Computed values

1. Ba4P2S in I41/amd, neutral F interstitial, 28-atom cell: r2SCAN meta-GGA (remark: doubtful: differences from other cells or methods may come from unequal k-meshes, smearings or other settings) maximum site-projected spin moment 0.170 Bohr magnetons